First-principles data

r2SCAN+rVV10 run on Zr2Te5 [Pmma] finished: net magnetic moment μ = 0.00 μB/atom
DFT-r2SCAN run on BaMgSbF [P4/nmm], (102) surface finished: specific surface energy = 0.47 J m⁻²
DFT-r2SCAN run on FeIrAl2 [Fm-3m] finished: ΔH_f = -0.64 eV/atom
DFT-r2SCAN run on HfCo2Si2 [I4/mmm], neutral Co vacancy, Co-rich regime finished: energy of formation = 1.29 eV
DFT-r2SCAN run on ZnV3O6 [R3] finished: mass per unit volume = 5.24 g/cm³, energy relative to competing phases = 39 meV per atom, cohesive energy = 5.69 eV/atom, density of states at the Fermi energy = 0.62 per eV per atom
DFT-HSE06 run on olivine-type CaYGaO4 finished: V/N = 14.5 Å3/atom
DFT-HSE06 run on Ba2Cd2As2S [R-3m] finished: calculated E_g (direct) = 1.38 eV, calculated E_gap with SO coupling = 1.27 eV
DFT-r2SCAN run on Lu2MgHfO6 [P2_1/c] finished: optical dielectric constant = 4.05, wavenumber of the lowest optical phonon at the Γ point = 69 cm⁻¹, maximum phonon frequency ω_max at Γ (with NAC) = 704 cm⁻¹
r2SCAN, against HSE06's band edges run on LaOF [Pnma], Na at an interstitial site finished: position of the defect's donor level below E_CBM = 0.79 eV, deepest defect transition level, from the nearer of the VBM and CBM = 0.79 eV
r2SCAN+rVV10 run on Zr2NbTe2 [I4/mmm], (001)-oriented surface finished: specific surface energy = 0.24 J m⁻²
r2SCAN+rVV10 run on Hg3Zn3Se4S2 [C2] finished: net magnetic moment μ = 0.00 μB/atom
the RPA on formation and cohesion (on r2SCAN's orbitals) run on YPtAl2 [Cmcm] finished: E_f (RPA) = -1.06 eV/atom, E_coh (RPA) = 5.13 eV/atom
DFT-HSE06 run on NiTi7V7O24(PO4) [P1] finished: ΔH_f = -2.84 eV/atom
DFT-r2SCAN run on Ba2PtAu2 [C2/m], (100)-oriented surface finished: work function = 1.76 eV
band alignment (HSE06, as a correction to r2SCAN+rVV10) run on Zn2TiO4 [I-42d], (110)-oriented surface (remark: about 1.4 eV less on a face of like energy) finished: HSE06 valence band offset (hole barrier) from CdTe at the most stable surface = 3.69 eV
r2SCAN+rVV10 run on KLiAgSbS4 [P3_1], (0001)-oriented surface (remark: may be polar) finished: specific surface energy = 0.53 J m⁻²